DFT results

| compound | symmetry | system | method | result | lab value |
|---|---|---|---|---|---|
| trigonal CuSH | P3̄m1 | - | a calculation of effective masses (r²SCAN on HSE06+D3's structure, without spin-orbit coupling) | distance from the holes' edge to the other spin's 0.00 eV | - |
| Au3Zn2Sn | P-3m1 | - | r2SCAN meta-GGA | net magnetic moment 0.00 μB per atom | - |
| Sr4OI6 | P63mc | - | r²SCAN+rVV10 | density 4.90 g/cm³; energy above competing phases -27 meV/atom; cohesive energy 3.95 eV/atom | density = 4.79 g/cm³ (hexagonal, directly measured density) |
| cubic CaSiF₆ | Fm3̄m | - | r2SCAN meta-GGA | formation energy -3.77 eV per atom | CaSiF6 (tetragonal): formation enthalpy = -2824 kJ/mol, or -3.659 eV/atom (298.15 K) |
| trigonal IrAg₂Br₆ | P3̄1m | - | r2SCAN meta-GGA | least plasma energy over polarisations 1.60 eV; share of sunlight that a flat surface absorbs 82 %; plasmonic quality −ε1/ε2 at 633 nm 0.00; reflectance at 633 nm 13 %; transmittance of daylight through a film 10 nm thick 85 % | - |
| cubic In₃HgPd₄ | Im3̄m | wavelength: 800, thickness: 10 | PBEsol, from the optical spectrum | plasma energy of the free electrons 7.13 eV | - |
| orthorhombic Au₂O₃ | Fdd2 | - | DD-r²SCANH with spin-orbit coupling | excess of the least direct gap over the band gap by DD-r2SCANH 0.24 eV | - |
| orthorhombic Ru₂KGe₂ | Fddd | - | r2SCAN meta-GGA | density 6.09 g/cm³; energy above competing phases 84 meV/atom; cohesive energy 4.38 eV/atom; states at Fermi level 0.45 per eV per atom | - |
| cubic CdCu₄Yb | F4̄3m | - | DFT (PBEsol) | product of λ and the phonons' mean square energy 54 meV²; logarithmic mean energy of the phonons that couple 14.3 meV | - |
| tetragonal MgLiBN₂ | I4̄m2 | - | r2SCAN meta-GGA | electronic permittivity 3.00; lowest optical vibration at Γ 256 cm⁻¹; highest vibration at Γ, with the longitudinal shift 1864 cm⁻¹ | - |
| orthorhombic Al₂O₃ | Cmc2₁ | - | a calculation of effective masses (r²SCAN on HSE06's structure, without spin-orbit coupling) | hole mass in the lightest direction 3.04 mₑ; hole mass in the heaviest direction 8.85 mₑ; holes' distance to the next band at their edge 0.11 eV; electrons' least distance to the next band, among the states near their edge 4.32 eV; holes' least distance to the next band, among the states near their edge 0.00 eV | - |
| tetragonal TlAu₂Y₂ | P4/mbm | - | r²SCAN, from the optical spectrum | plasma energy of the free electrons 4.20 eV | - |
| PdPtTe2 | R3m | - | r²SCAN+rVV10 | volume 22.8 Å³ per atom | - |
| monoclinic NbS₃ | P2₁/m | - | rev-vdW-DF2 | formation energy -0.88 eV per atom | - |
| trigonal Ga₂MgBr₈ | P3̄ | - | r²SCAN+rVV10 | density 3.78 g/cm³; energy above competing phases 46 meV/atom; cohesive energy 2.89 eV/atom | - |
| hexagonal NiZr₃Hf₃Te₂ | P6̄2m | - | phonons alone in PBEsol, at 300 K | mean free path of electrons at 300 K 6.7 nm | - |
| orthorhombic Ge₂ON₂ | Cmc2₁ | - | r²SCAN with independent particles and HSE06's gap | electronic permittivity by independent particles 3.59; Abbe number 39.2; spread of the onset of absorption between polarisations 0.66 eV; absorption coefficient at 589 nm 0.00 per μm | - |
| HoO(IO3) | Pca21 | - | r²SCAN+D4 | volume 13.7 Å³ per atom | - |
| cubic Ti₃Al₃Na₄O₁₂Cl | P4̄3n | - | r²SCAN, for one domain at 0 K | size of the longitudinal piezoelectric coefficient d along c 0.0 pC/N | - |
| monoclinic MoSe₂O₇ | C2 | - | r²SCAN+rVV10 | formation energy -1.23 eV per atom | - |
| cubic InPtTa | F4̄3m | - | r2SCAN meta-GGA | net magnetic moment 0.00 μB per atom | - |
| tetragonal Cd₂Mg₆Sr | P4/mmm | - | linear response in r²SCAN | electron-phonon coupling λ 0.33 | - |
| rhombohedral CuBiLi₂I₆ | R3 | - | r²SCAN+D4 | calculated least direct gap 2.38 eV | - |
| cubic AuTlTe | P2₁3 | - | r2SCAN meta-GGA | density 9.50 g/cm³; energy above competing phases 58 meV/atom; cohesive energy 2.79 eV/atom | - |